Calculated properties

According to r²SCAN, monoclinic LuP₃O₉ (Cc) has a gap slope with pressure of 49.2 meV/GPa, a calculated gap slope with log volume of -1.84 eV, a calculated least direct gap slope with log volume of -1.89 eV and a hydrostatic bulk modulus of 37.4 GPa.